Au₇Bi₂ [R3̄m] by r²SCAN → density of electronic states at ε_F 0.18 per eV per atom
ZrFe₄Ga [F4̄3m] by r²SCAN → density of electronic states at ε_F 0.92 per eV per atom
Fe8Sn [I4/mmm] by r²SCAN → density of electronic states at ε_F 0.69 per eV per atom
CuSeF [C2/m] by r2SCAN+rVV10 → density of electronic states at ε_F 0.35 per eV per atom
Y₂Au₄Ga₃Ge [P4̄m2] by r²SCAN → density of electronic states at ε_F 0.40 per eV per atom
LaMgCu₁₀ [Pmmm] by r²SCAN → density of electronic states at ε_F 0.39 per eV per atom
Ba₃CrN₃ [P6₃/m] by r²SCAN → density of electronic states at ε_F 0.12 per eV per atom
MgIrGa [I212121] by r²SCAN → density of electronic states at ε_F 0.25 per eV per atom
BaRhInGe [P4/nmm] by r²SCAN → density of electronic states at ε_F 0.26 per eV per atom
MoMn₃Pt₁₂ [P4/mmm] by r²SCAN → density of electronic states at ε_F 0.74 per eV per atom
IrAl₆Si₂ [P6̄2m] by r²SCAN → density of electronic states at ε_F 0.17 per eV per atom
Ru3Rh3Pt [P63/m] by r²SCAN → density of electronic states at ε_F 1.23 per eV per atom